[r²SCAN ΔSCF on r²SCAN+rVV10 geometries] SiO₂(101) (α-cristobalite, single SiOH: 4.9 nm⁻²), O atom (in Cl2HO3Si; bonded to 2 O) of the adsorbed product of the step O-SiHCl2* + O3 → O-SiCl2(OOOH)* (earlier: SiHCl3 binds at O-H and loses Cl as HCl), at a coverage of 0.61/nm² (remark: its lab check passed, but had no case like this; the product may have lower forms; less sure, as electrons probably drifted into a level that the hole pulls down): core-level O 1s binding energy (from the vacuum level of the adsorbate-free surface, calibrated to one measured line) = 541.13 eV, core-level O 1s binding-energy shift (relative to the substrate's own line) = 3.16 eV, final-state (screening) part of the O 1s shift (relative to the substrate's own line) = -0.24 eV